bare, unpassivated (001) surface of the monoclinic polymorph of HfO<sub>2</sub>, intact adsorbed RuO4, at a coverage of 0.95/nm² / r2SCAN on r2SCAN+rVV10 geometries (remark: the surface is metastable, as it has a lower form; a bond of the surface opens) / vacuum level (VL) shift due to the adsorbate, referenced to the adsorbate-free surface: 0.14 eV